DFT results

Compound	System	Functional	Remark	Result
a Ge dangling bond (backed by three O) near the interface of GeO2 on Ge(111)	5.9 Å into the amorphous GeO2 from interface 2, Fermi level at the VBM of Ge, against H2 molecules	r2SCAN meta-GGA	one site in one model; not checked against measurements	formation energy from the H-passivated site (charge 0) 1.28 eV; formation energy from the H-passivated site (charge -1) 1.51 eV
N dangling bond (backed by two Si) near the interface of Si3N4 on GaN(1-100)	1.5 Å into the amorphous Si3N4 from interface 1, Fermi level at the VBM of GaN, against H2 molecules	HSE06 hybrid DFT	one site in one model; not checked against measurements	formation energy from the H-passivated site (charge +1) 0.35 eV; formation energy from the H-passivated site (charge 0) 2.01 eV; formation energy from the H-passivated site (charge -1) 4.37 eV